compound & space group & system & method & result \\
\hline
V$_4$CuNi$_3$ & Fmm2, no. 42 & -0.75% biaxial strain in the (001) plane & PBEsol & density of states N(E) averaged over approximately E$_F$ ± 0.2 eV 1.100 states/eV per atom; strain-induced change in total energy 1.616 meV per atom; average in-plane normal stress (+ tensile, − compressive) -2.909 GPa \\
La$_2$FeGaC & P4/mmm, no. 123 & on the lattice of Sc2FeGaC & PBEsol & density of states N(E) averaged over approximately E$_F$ ± 0.2 eV 0.780 states/eV per atom; maximum spin magnetic moment on a single atom 0.000 μB \\